Calculated properties

Tl3MnI5 in I4/mcm
functional: r²SCAN+U
magnetic moment per atom: 0.00 Bohr magnetons per atom

Sr2CoRuO6 (strontium cobalt ruthenium oxide) in C2/m
functional: r2SCAN
magnetic moment per atom: 0.00 Bohr magnetons per atom